When PtNa2H4 (I4/mmm, #139) is calculated with DFT-r2SCAN, the mean linear thermal expansivity at 100 K is 24.0 ppm/°C, the mean linear thermal expansivity at 200 K is 35.0 ppm/°C, the mean linear thermal expansivity at 300 K is 41.0 ppm/°C and the mean linear thermal expansivity at 400 K is 44.0 ppm/°C.

We ran DFT-r2SCAN on Mn (I-43m, #217) and found that its mean linear thermal expansivity at 100 K is 11.8 ppm/°C, its mean linear thermal expansivity at 200 K is 16.7 ppm/°C, its mean linear thermal expansivity at 300 K is 17.9 ppm/°C, its mean linear thermal expansivity at 400 K is 18.4 ppm/°C, its mean linear thermal expansivity at 500 K is 18.6 ppm/°C and its mean linear thermal expansivity at 700 K is 18.7 ppm/°C. In experiments on it, the linear thermal expansion coefficient is 23 10⁻⁶/K (α, 273 to 373 K).